First-principles data

compound	theory	remark	result
amorphous Ti0.8Sc0.2O1.9 on 4H-SiC	r²SCAN with hybrid band edges	a learned potential made the glass	Ev(4H-SiC) - Ev(Ti0.8Sc0.2O1.9) 1.924 eV
P31c Si3N4(10-10) on R-3 ZnSnF6(01-12)	r²SCAN+rVV10 with HSE06 band edges	-	Ev(Si3N4) - Ev(ZnSnF6) 2.38 eV; Ec(Si3N4) - Ec(ZnSnF6) 2.19 eV
single-layer PdS2 on a PdBi2 electrode	r²SCAN+rVV10 with HSE06 band edges	this method failed a lab check: a barrier's change between two contacts, against spectra	ΦBn 0.415 eV; ΦBp 1.822 eV
Cd(10-10) [P63/mmc]/DyCl3(001) [Cmcm]	r²SCAN+rVV10	this method failed a lab check: work of separation	interfacial work of separation 0.21 J/m²
a-HfO2/crystalline TaAlC2 interface, with 7 interfacial O atoms per nm²	r²SCAN with HSE06 band edges	a learned potential made the glass; doubtful	ΦBp 4.221 eV
SrSn2As2(0001) [R-3m]/Ba4Ta2O9(0001) [P63/m]	r²SCAN+rVV10	this method failed a lab check: work of separation	interfacial work of separation 0.20 J/m²
Cr3Ge on AlSb(110)	r²SCAN	-	specific interfacial energy 1.66 J/m²
Fm-3m TaN(100) on P-421m BaS3(001)	r²SCAN+rVV10	this method failed a lab check: work of separation	interfacial work of separation 2.01 J/m²
ZnSnAs2(101) [I-42d] on top of CdGeAs2(101) [I-42d], lattice match 2	r²SCAN+rVV10 with HSE06 band edges	not checked against measurements	Ev(ZnSnAs2) - Ev(CdGeAs2) 0.01 eV; Ec(ZnSnAs2) - Ec(CdGeAs2) 0.20 eV
Ir2Si on 4H-SiC(000-1)	r²SCAN with HSE06 band edges	this method failed its lab check	ΦBn 1.44 eV; ΦBp 1.69 eV
HfSiO4(101) [I41/amd] on top of AlP(110) [F-43m]	r²SCAN+rVV10 with HSE06 band edges	-	Ev(HfSiO4) - Ev(AlP) -2.27 eV; Ec(HfSiO4) - Ec(AlP) 2.75 eV
a-SiO2/largely crystalline HfO2 with a layer of (Ag,Be)Ox, Ag:Be = 75:25	r²SCAN	a learned potential made the glass	change in threshold voltage -0.872 V; Δt (thickness added to the stack) 1.731 Å; formation energy E_f per cation (crystalline oxide reference) 0.083 eV
NaNbO3/AgTaO3, coherently strained to (001)-oriented SrTiO3	a dielectric-dependent hybrid + SOC	-	Ev(NaNbO3) - Ev(AgTaO3) -0.717 eV; computed Eg(NaNbO3) 3.481 eV; computed Eg(AgTaO3) 3.285 eV
AgGaS2(110) [I-42d] on top of ZnSiAs2(110) [I-42d], lattice match 2	r²SCAN+rVV10 with HSE06 band edges	this method missed its lab check	Ev(AgGaS2) - Ev(ZnSiAs2) -0.88 eV; Ec(AgGaS2) - Ec(ZnSiAs2) -0.31 eV
Ta2B(101) [I4/mcm]/ScVO4(101) [I41/amd]	r²SCAN+rVV10	this method failed a lab check: work of separation	interfacial work of separation 2.46 J/m²
Pt(111) on Nb2O5(100) (B-type pentoxide structure)	r²SCAN+rVV10 with HSE06 band edges	-	ΦBn 0.78 eV
ZrRu on ZnSe(001)	r²SCAN	-	specific interfacial energy 0.53 J/m²
RbYS2(10-14) [R-3m]/SrP(10-10) [P-62m]	r²SCAN+rVV10	-	interfacial work of separation 0.73 J/m²; minimum interfacial distance 2.81 Å; interface dipole potential step ΔV -0.22 eV
Pnma PtSi(101) on P212121 As2O5(100)	r²SCAN+rVV10 with HSE06 band edges	this method failed a lab check: a barrier's change between two metals on one substrate	ΦBn 0.14 eV; ΦBp 3.65 eV
Ca3WO6(001) [P21/c] on top of AlGaN2(010) [Pmc21] [wurtzite (10-10)]	r²SCAN+rVV10 with HSE06 band edges	-	Ev(Ca3WO6) - Ev(AlGaN2) -1.52 eV; Ec(Ca3WO6) - Ec(AlGaN2) -1.29 eV
LaS(100) [Fm-3m]/TiB(001) [Pnma]	r²SCAN+rVV10	-	interfacial work of separation 2.00 J/m²; minimum interfacial distance 2.42 Å; ΔΦ (LaS relative to TiB) -1.80 eV
SrPd5(10-10) [P6/mmm]/Nb3Au(110) [Pm-3n]	r²SCAN+rVV10	-	interfacial work of separation 4.87 J/m²; minimum interfacial distance 2.49 Å; ΔΦ (SrPd5 relative to Nb3Au) 1.16 eV
largely disordered HfZn on amorphous HfO2	r²SCAN	a learned potential made the glass	Φm of the separated electrode 3.616 eV; unrelaxed interfacial separation energy per unit area 3.575 J/m²
KErTe2(11-20) [R-3m]/Cu2SnS3(010) [Cc]	r²SCAN+rVV10	-	interfacial work of separation 0.66 J/m²; minimum interfacial distance 2.70 Å; interface dipole potential step ΔV -1.06 eV